Q: What does HSE06 ΔSCF on r2SCAN+rVV10 geometries give for a surface Hf atom (bonded to 4 F and 4 O; 2.2 Å below the adsorbate-free surface's top heavy atom) beside intact adsorbed PH3 on fluorinated monoclinic HfO2(-111) with a surface F density of 18.3 × 10¹⁴ cm⁻² (adsorbate coverage of 0.76 per nm²) (remark: its lab check passed, but had no case like this; the surface is metastable, as it has a lower form; a bond of the surface opens; less sure for a transition metal in a compound)?
A: The ΔBE(Hf 4f7/2) vs. the substrate peak is 1.04 eV.